First-principles data

YSi2 (No. 191) by DFT-PBEsol -> unit-cell parameter a 4.072 Å, cell parameter along the c axis 3.890 Å [experiment: a = 3.85, c = 4.14 Å (AlB2 type)]
Sc3GaBAl3N8 (No. 6) by WC -> CBM effective mass 0.32 m_e